Computed values

The Fe(Co) defect (site 3 of 3) in trigonal Co₃Ni₅Cu₂ (#156) (x_Fe = 8.33%) was studied in r2SCAN, where its electronic DOS in a window of about ±0.4 eV centered on the Fermi energy equals 0.897 states/eV per atom, its spin polarization near E_F equals -68.85 %, its net spin magnetization integrated over the cell equals 37.16 μB and its maximum site-projected spin moment equals 3.019 μB.

Within r²SCAN-L, Sb substituting for Sn in L12 Pt3Sn (Pm-3m) (1 in 8) is found to have an electronic DOS in a window of about ±0.4 eV centered on the Fermi energy of 0.331 states/eV per atom.

The Se(Te) defect (next to 3 Ta) in trigonal Hf₂TaS₄Te₂ (#156) (1/8 substitution) was studied in r2SCAN, where its electronic DOS in a window of about ±0.4 eV centered on the Fermi energy equals 0.335 states/eV per atom.

Within HSE06, monoclinic Sc₃Ti₂TaN₆ (#12) is found to have an electronic DOS in a window of about ±0.4 eV centered on the Fermi energy of 0.265 states/eV per atom.

Within r2SCAN, the neutral N(Ga) defect in cubic Sc₃GaN (#221) (35-atom supercell) is found to have an electronic DOS in a window of about ±0.4 eV centered on the Fermi energy of 0.542 states/eV per atom.

The neutral v(Ga) defect (next to 4 Ga, 6 Ti and 2 V) in orthorhombic Ti₅VGa₆ (#71) (36-atom supercell) was studied in LDA, where its electronic DOS in a window of about ±0.4 eV centered on the Fermi energy equals 0.758 states/eV per atom.

Within LDA, tetragonal CrTiZrN₃ (#107) is found to have an electronic DOS in a window of about ±0.4 eV centered on the Fermi energy of 0.399 states/eV per atom, a spin polarization near E_F of -1.19 % and a maximum site-projected spin moment of 2.320 μB.

Cu substituting for Co in Ti2Co2NiSi4 (P-3m1) (12.5% Cu) was studied in MS-PBEl (remark: doubtful: the average over energy may be far from the value at the Fermi level itself, and can even change the other way), where its electronic DOS in a window of about ±0.4 eV centered on the Fermi energy equals 0.431 states/eV per atom.

Within LDA, cubic LaFe₂ (#227) is found to have an electronic DOS in a window of about ±0.4 eV centered on the Fermi energy of 1.027 states/eV per atom, a spin polarization near E_F of -47.97 % and a maximum site-projected spin moment of 2.113 μB.

Sc4AsSe3 (I4/mmm) was studied in TM, where its electronic DOS in a window of about ±0.4 eV centered on the Fermi energy equals 0.504 states/eV per atom.

Au substituting for Ga in rock-salt GaTe (Fm-3m) (1 in 16) was studied in PBEsol, where its electronic DOS in a window of about ±0.4 eV centered on the Fermi energy equals 0.366 states/eV per atom.

The neutral Inᵢ defect in orthorhombic Ca₅InGa₂ (#69) (32-atom supercell) was studied in r²SCAN+SOC, where its electronic DOS in a window of about ±0.4 eV centered on the Fermi energy equals 0.647 states/eV per atom.